[r²SCAN] tetragonal La₂Ni₄ZnSb₃ in P-4m2: minimum nickel–antimony bond distance d_min = 2.50 Å, minimum nickel–zinc bond distance d_min = 2.50 Å, minimum lanthanum–nickel bond distance d_min = 3.30 Å
[r²SCAN] monoclinic Li₂Pt₃S₄ in P2₁/c: minimum platinum–sulfur bond distance d_min = 2.33 Å, minimum lithium–sulfur bond distance d_min = 2.50 Å
[r2SCAN+rVV10] Y8ZnAs3Te4 in R-3m: minimum yttrium–arsenic bond distance d_min = 2.86 Å, minimum yttrium–zinc bond distance d_min = 2.86 Å, minimum yttrium–tellurium bond distance d_min = 3.11 Å
[r²SCAN] monoclinic BaHg₂F₈ in C2: minimum mercury–fluorine bond distance d_min = 2.06 Å, minimum barium–fluorine bond distance d_min = 2.69 Å
[r2SCAN+rVV10] orthorhombic LiYNpS₄ in Imma: minimum lithium–sulfur bond distance d_min = 2.52 Å, minimum neptunium–sulfur bond distance d_min = 2.68 Å, minimum yttrium–sulfur bond distance d_min = 2.73 Å
[r²SCAN] Sc3FeGa3Ge2 in P-62m: minimum iron–gallium bond distance d_min = 2.52 Å, minimum gallium–germanium bond distance d_min = 2.62 Å, minimum scandium–iron bond distance d_min = 2.69 Å
[r2SCAN+rVV10] orthorhombic ordered CsI₀.₂Br₀.₈ in Immm: minimum cesium–bromine bond distance d_min = 3.59 Å, minimum cesium–iodine bond distance d_min = 3.67 Å
[r²SCAN] orthorhombic LaAu₂Al₅ in Immm: minimum gold–aluminum bond distance d_min = 2.50 Å, minimum lanthanum–gold bond distance d_min = 3.27 Å